DFT results

When AuPd₂Ni₂ (Pmmn, no. 59) (2:2 superlattice) is calculated with MACE-MPA-0 (machine-learned potential), the bulk elastic modulus is 155 GPa.
When Au₃RhTiHf (P4mm, no. 99) (2:2 superlattice) is calculated with PBEsol, the electronic density of states near the Fermi level (within about 0.4 eV) is 0.566 states/eV per atom.
When MnNbCo4 (F-43m) (1 + 1 superlattice) is calculated with RPA@PBEsol (remark: doubtful: it includes the strain energy of another functional's geometry), the formation energy from the elements is -0.13 eV per atom.
When CuAgC4N6 (Amm2) (2 + 2 superlattice) is calculated with LDA (remark: doubtful: it includes the strain energy of another functional's geometry), the formation energy from the elements is 0.31 eV per atom.
We ran mBEEF on Cs2BaSrSb2 (Pccm) (1 + 1 superlattice) (remark: doubtful: it includes the strain energy of another functional's geometry) and found that its formation energy from the elements is -0.91 eV per atom.
We ran PET-OMat-S (machine-learned potential) on SnCuNiCo (Amm2, no. 38) (1:1 superlattice) and found that its bulk elastic modulus is 151 GPa.
When Ta3W3Au2 (R32) (1 + 1 superlattice) is calculated with PET-OMAD-S (machine-learned potential), the V/N is 16.6 Å^3/atom.
When WMoB (P4/mbm, no. 127) (1:1 superlattice) is calculated with BLYP (remark: doubtful: it includes the strain energy of another functional's geometry), the formation energy from the elements is -0.19 eV per atom.